Computed values

With DFT (r2SCAN), we obtain for W at the Σ11 (113)[1-10] symmetric tilt grain boundary in fcc Rh (most stable site, one solute atom per 0.84 nm²) a distance between the tungsten solute and its closest rhodium neighbor of 2.62 Å, a Bader charge on the W solute atom of 1.18 e and a Voronoi volume of the W solute of 13.5 Å^3.